Simulation summary

[HSE06] CsLiMgO2 [C2/m]: avg. 1NN shell distance (O site) = 2.006 Å